DFT results

formula  space group  method  ΔHf [eV atom⁻¹]  experiment
LaUO4  R-3m  r2SCAN meta-GGA  -3.8  -
hexagonal AgLa3Mg3Ni2  P-62m  r2SCAN meta-GGA  -0.2  -
defect chalcopyrite CdGa2Se4  -  r2SCAN+rVV10  -0.7  -
rhombohedral Ac2CuH3Si  R3m  r2SCAN meta-GGA  -0.6  -
rhombohedral CuI3Pb  R3m  r2SCAN+rVV10  -0.5  -
CsTl4Cl5  P4/m  r2SCAN+rVV10  -1.4  -
cubic fluorite O2Sn  -  GGA-PBE  -1.4  O2Sn (tetragonal, P42/mnm): formation enthalpy = -580.7 kJ/mol (298 K)
tetragonal AlSe2Tl  I4/mcm  HSE06+D3  -0.8  -
cubic FNTh  F-43m  r2SCAN meta-GGA  -3.0  -
ThAu2  P6/mmm  r2SCAN meta-GGA  -0.8  -
hexagonal AcCuSi  P6_3/mmc  r2SCAN meta-GGA  -0.6  -
NaGa2F7  Imma  r2SCAN meta-GGA  -2.9  -